Calculated properties

An unsupported (100) film with a thickness of 1.02 nm, made of cubic Al$_3$Sc (space group No. 221) (5 atomic layers, both faces Al-terminated, 300 K, current along [010]) was studied in r²SCAN (remark: not checked against measurements), where its ballistic Landauer conductance per unit width at μ − E$_F$ = -0.2 eV equals 6.38 G₀/nm, its ballistic Landauer conductance per unit width at μ − E$_F$ = -0.1 eV equals 5.95 G₀/nm, its ballistic Landauer conductance per unit width at μ − E$_F$ = +0.1 eV equals 8.10 G₀/nm and its ballistic Landauer conductance per unit width at μ − E$_F$ = +0.2 eV equals 8.74 G₀/nm.
Within r2SCAN+rVV10, a free-standing (111) slab of polar orthorhombic (Pca21) ZrO$_2$ with 5 cation layers (polar axis c, 1×2 cell, with 1 × (O²⁻ added on the positive face and O²⁻ taken off on the negative face) per 92 Å² cell) (remark: not checked against measurements) is found to have a surface formation energy (mean of both faces) of 1.5 J m⁻², a relative energy ΔE referenced to monoclinic P21/c bulk of 467.2 meV per cation, a bulk energy of the parent phase with respect to monoclinic P21/c bulk of 34.8 meV per cation, a ΔE per added surface charge pair vs. the bare slab (ΔE < 0 is favorable) of -0.856 eV, a ΔE$_{vac}$ (P+ surface minus P− surface) of 0.29 eV and an IE shift vs. bare film (from bulk E$_v$, avg. of both faces) of -0.20 eV.